Simulation summary

compound  symmetry  system  functional  remark  result  lab value
CdSc2S4  I-4  -  SCAN  -  calculated band gap 2.7 eV  CdSc2S4 (spinel, Fd-3m): optical gap 2.3 eV (optical absorption)
V2N (divanadium nitride)  R-3m  -  GGA-PBEsol  -  DOS near EF (about ±0.2 eV) 0.809 states/eV per atom; Fermi-surface average of vF 3.016 10⁵ m/s  -
Sc4MnRu6Ge6  Im-3m  -  GGA-PBE  -  cell volume per atom 16 Å^3/atom  -
TiNbCN  R3m  +3.38% [1-100]/[0001] shear strain  GGA-PBE  -  mean nearest-neighbour distance 2.139 angstrom; distance from niobium to the closest atom in its first coordination shell 2.179 angstrom; longest Nb bond length in the first coordination shell 2.258 angstrom  -
BaPb3  R-3m  under biaxial strain of -1.5% in the (0001) plane  r²SCAN  -  a-axis lattice constant 7.283 angstrom; cell parameter along the c axis 26.33 angstrom; ρ 9.379 g/cc; mean nearest-neighbour distance 3.365 angstrom; distance from lead to the closest atom in its first coordination shell 3.154 angstrom; longest Pb bond length in the first coordination shell 4.129 angstrom  unstrained BaPb3 (Mg3In type, R-3m): density 9.62 g/cm³ (single crystal, X-ray density, single-crystal X-ray diffraction); unstrained BaPb3 (hR9, R-3m): a = 7.287, c = 25.77 Å
InAl2As3  P3m1  under biaxial strain of -2% in the (0001) plane  GGA-PBEsol  -  strain energy per atom 9.222 meV atom⁻¹; ⟨σ∥⟩ (tension positive) -3.003 GPa  -
ordered Mg0.75Zn0.25O  Pmmm  -  rigid-ion Morse (force field)  -  cell volume per atom 9 Å^3/atom  -
ordered Sn0.5Si0.5O2  Cc  -  GGA-PBE  without LO-TO splitting  highest Γ-point phonon frequency 1085 cm⁻¹  -
WTiSe4  P-6m2  -  rev-vdW-DF2  -  cell volume per atom 21 Å^3/atom  -
CdZn2S3  Imm2  under biaxial strain of +0.5% in the (100) plane  GGA-PBE  -  low-frequency dielectric constant 10  -
Al4B4N7As  Pmm2  -  r2SCAN+D3(BJ)  -  directional harmonic mean hole mass ⟨1/mh*⟩⁻¹ 0.380 mₑ  -
Mg2CuGeO4  Cm  -  SevenNet-0 (machine-learned potential)  -  cell volume per atom 11 Å^3/atom  -
CsSbP2O8  P-3  under uniaxial strain of -1.6% in the [0001] direction  GGA-PBEsol  -  directional harmonic mean hole mass ⟨1/mh*⟩⁻¹ 2.232 mₑ; strain energy per atom 0.622 meV atom⁻¹; axial stress under uniaxial loading (tensile positive) -0.514 GPa  -
BiSbSTe2  -  isolated sheet, biaxial strain ε∥ = +3%  HSE06@PBE  doubtful  CBM depth below vacuum 4.6 eV  -
MgZnGeSe4  C2/m  -  GGA-PBE  -  average of the 6 shortest interatomic distances from the Ge site 2.687 angstrom  -
Ga3PAs2  I-4m2  on the lattice of Al3PAs2  PW91  -  average electron effective mass 0.04 mₑ  -